DFT results

| Compound | Space group | Method | V/N [A^3/atom] |
|---|---|---|---|
| BaGa2O3S | #44 | r2SCAN | 17 |